DFT results

formula	system	method	remark	result
MoO2(acac)2 adsorbed on Mo(321)	acac: acetylacetonate	detailed balance with unit sticking on optB88-vdW//rev-vdW-DF2	the same calculation in rev-vdW-DF2 missed its lab check on binding energies; some starts fell apart, so it may be short-lived	log10(kd/s⁻¹) for desorption at 200 °C -53.3; log10(kd/s⁻¹) for desorption at 300 °C -40.2; log10(kd/s⁻¹) for desorption at 400 °C -31.0
Al(iPr-amd)(C2H5)2 adsorbed at the Al-terminated Ni2Al3(10-11) surface	iPr-amd: N,N'-diisopropylacetamidinate	detailed balance with unit sticking on rev-vdW-DF2	this method missed its lab check on binding energies; some starts fell apart, so it may be short-lived	log10(kd/s⁻¹) for desorption at 200 °C 4.2; log10(kd/s⁻¹) for desorption at 300 °C 7.4; log10(kd/s⁻¹) for desorption at 400 °C 9.7
(CH3)3CNH2 adsorbed on Pt(111)	-	detailed balance with unit sticking on optB88-vdW//rev-vdW-DF2	the same calculation in rev-vdW-DF2 missed its lab check on binding energies	log10(kd/s⁻¹) for desorption at 200 °C 1.0; log10(kd/s⁻¹) for desorption at 300 °C 3.8; log10(kd/s⁻¹) for desorption at 400 °C 5.7
AlCl on η2-CuAl(001), Al/Cu termination, axes chosen so that b < c < a	-	detailed balance with unit sticking on r²SCAN+rVV10//rev-vdW-DF2	the same calculation in rev-vdW-DF2 missed its lab check on binding energies	log10(kd/s⁻¹) for desorption at 200 °C -6.1; log10(kd/s⁻¹) for desorption at 300 °C -2.3; log10(kd/s⁻¹) for desorption at 400 °C 0.4
RhCl(CO)2 adsorbed on Rh(100)	-	detailed balance with unit sticking on r²SCAN+rVV10//rev-vdW-DF2	the same calculation in rev-vdW-DF2 missed its lab check on binding energies; some starts fell apart, so it may be short-lived	log10(kd/s⁻¹) for desorption at 200 °C -30.3; log10(kd/s⁻¹) for desorption at 300 °C -22.0; log10(kd/s⁻¹) for desorption at 400 °C -16.1
Al(Me-amd)(CH3)2 adsorbed on Al/Cu-terminated θ-CuAl2(101)	Me-amd: N,N'-dimethylacetamidinate	detailed balance with unit sticking on rev-vdW-DF2	this method missed its lab check on binding energies	log10(kd/s⁻¹) for desorption at 200 °C 5.8; log10(kd/s⁻¹) for desorption at 300 °C 8.2; log10(kd/s⁻¹) for desorption at 400 °C 9.8
surface-bound CH3I on aluminum-terminated NiAl(100)	-	detailed balance with unit sticking on rev-vdW-DF2	this method missed its lab check on binding energies	log10(kd/s⁻¹) for desorption at 200 °C 7.6; log10(kd/s⁻¹) for desorption at 300 °C 8.8; log10(kd/s⁻¹) for desorption at 400 °C 9.6
CHCNH2 adsorbed on the Co/Si-terminated CoSi2(110) surface	-	detailed balance with unit sticking on optB88-vdW//rev-vdW-DF2	the same calculation in rev-vdW-DF2 missed its lab check on binding energies	log10(kd/s⁻¹) for desorption at 200 °C -11.0; log10(kd/s⁻¹) for desorption at 300 °C -5.9; log10(kd/s⁻¹) for desorption at 400 °C -2.3
AlH2(iPr-amd) adsorbed on Co(0001)	iPr-amd: N,N'-diisopropylacetamidinate	detailed balance with unit sticking on rev-vdW-DF2	this method missed its lab check on binding energies	log10(kd/s⁻¹) for desorption at 200 °C -2.9; log10(kd/s⁻¹) for desorption at 300 °C 1.0
CH3Br adsorbed on Si/Ti-terminated C54-TiSi2(131) (axes a < b < c)	-	detailed balance with unit sticking on RPBE//rev-vdW-DF2	the same calculation in rev-vdW-DF2 missed its lab check on binding energies	log10(kd/s⁻¹) for desorption at 200 °C 11.7; log10(kd/s⁻¹) for desorption at 300 °C 12.2; log10(kd/s⁻¹) for desorption at 400 °C 12.6
H2O/D0_23-ZrAl3(110) (Al-terminated)	-	detailed balance with unit sticking on r²SCAN+rVV10//rev-vdW-DF2	the same calculation in rev-vdW-DF2 missed its lab check on binding energies	log10(kd/s⁻¹) for desorption at 200 °C 8.6; log10(kd/s⁻¹) for desorption at 300 °C 9.7; log10(kd/s⁻¹) for desorption at 400 °C 10.4
SiBr3CH3 adsorbed on Si-terminated ZrSi2(021) (axes c < a < b)	-	detailed balance with unit sticking on optB88-vdW//rev-vdW-DF2	the same calculation in rev-vdW-DF2 missed its lab check on binding energies	log10(kd/s⁻¹) for desorption at 200 °C 10.9; log10(kd/s⁻¹) for desorption at 300 °C 11.8; log10(kd/s⁻¹) for desorption at 400 °C 12.5
SiH3Cl adsorbed on Sc/Si-terminated ScSi(010) (axes c < a < b)	-	detailed balance with unit sticking on rev-vdW-DF2	this method missed its lab check on binding energies; some starts fell apart, so it may be short-lived	log10(kd/s⁻¹) for desorption at 200 °C 2.7; log10(kd/s⁻¹) for desorption at 300 °C 5.1; log10(kd/s⁻¹) for desorption at 400 °C 6.7
CH3Cl adsorbed on the Al/Ru-terminated RuAl(110) surface	-	detailed balance with unit sticking on optB88-vdW//rev-vdW-DF2	the same calculation in rev-vdW-DF2 missed its lab check on binding energies	log10(kd/s⁻¹) for desorption at 200 °C 8.3; log10(kd/s⁻¹) for desorption at 300 °C 9.4; log10(kd/s⁻¹) for desorption at 400 °C 10.1
SiCl4 adsorbate on Ni(111)	-	detailed balance with unit sticking on r²SCAN+rVV10//rev-vdW-DF2	the same calculation in rev-vdW-DF2 missed its lab check on binding energies	log10(kd/s⁻¹) for desorption at 200 °C 10.2; log10(kd/s⁻¹) for desorption at 300 °C 11.1; log10(kd/s⁻¹) for desorption at 400 °C 11.6
CH2CH2CH2CH2CH2 ring adsorbed on the silicon-terminated (210) face of HfSi (axes ordered b < c < a)	-	detailed balance with unit sticking on optB88-vdW//rev-vdW-DF2	the same calculation in rev-vdW-DF2 missed its lab check on binding energies	log10(kd/s⁻¹) for desorption at 200 °C 10.1; log10(kd/s⁻¹) for desorption at 300 °C 11.2; log10(kd/s⁻¹) for desorption at 400 °C 11.9
Ru(chd)(CO)3 adsorbed on Ru(10-15)	chd: 1,3-cyclohexadiene	detailed balance with unit sticking on r²SCAN+rVV10//rev-vdW-DF2	the same calculation in rev-vdW-DF2 missed its lab check on binding energies; some starts fell apart, so it may be short-lived	log10(kd/s⁻¹) for desorption at 200 °C -34.6; log10(kd/s⁻¹) for desorption at 300 °C -25.1; log10(kd/s⁻¹) for desorption at 400 °C -18.5
Ir(acac)(CO)2 adsorbed on the Ir(100) surface	acac: acetylacetonate	detailed balance with unit sticking on optB88-vdW//rev-vdW-DF2	the same calculation in rev-vdW-DF2 missed its lab check on binding energies	log10(kd/s⁻¹) for desorption at 200 °C -16.8; log10(kd/s⁻¹) for desorption at 300 °C -10.5; log10(kd/s⁻¹) for desorption at 400 °C -6.2
Al(N(CH3)2)2[CH3C(NCH3)2] surface species on the Al/Rh-terminated (110) facet of RhAl	Me-amd: N,N'-dimethylacetamidinate	detailed balance with unit sticking on r²SCAN+rVV10//rev-vdW-DF2	the same calculation in rev-vdW-DF2 missed its lab check on binding energies	log10(kd/s⁻¹) for desorption at 300 °C -1.6; log10(kd/s⁻¹) for desorption at 400 °C 2.0